DFT results

Formula	Symmetry	System	Functional	Result
Zr3PtS4Te4	#6	-	r2SCAN+D3(BJ)	a-axis length 6.507 angstrom; b 3.814 angstrom; unit-cell edge length c 12.56 angstrom
TiSi (titanium monosilicide)	#65	Ti-site Hf (Hf_Ti), 6.25% Hf substitution	DFT-r2SCAN	a-axis length 3.648 angstrom; b 4.217 angstrom; unit-cell edge length c 3.804 angstrom; mean dopant–neighbour distance over the 12 closest atoms 2.818 angstrom; relative change in volume per atom 1.552 %